TlCl2Br [No. 8], at 4.5 GPa | r2SCAN+D3(BJ) (remark: without LO-TO splitting) | highest zone-center phonon frequency: 267 cm⁻¹
calcium tin antimonide (CaSn2Sb) [No. 123], -4.5% biaxial strain in the (001) plane, other dimensions held | MS-B86bl | density of states within about 0.2 eV of the Fermi level: 0.466 states/eV per atom | mean in-plane stress, positive in tension: -6.720 GPa
osmium ruthenium selenide (OsRuSe4) [No. 14] | r2SCAN meta-GGA | formation energy: -0.4 eV per atom
HfNbCN [No. 187] | revTPSS | density of states within about 0.2 eV of the Fermi level: 0.171 states/eV per atom